monoclinic HfO2 [P21/c], Ir on Hf's site, net spin 3 μB at charge +2 and 2 μB at charge +1, in a metastable form at charge +1 by HISS (remark: the spin is unsure; this method missed its lab check) => ε(+/2+) − Ev 1.13 eV, Ec − ε(+/2+) 5.45 eV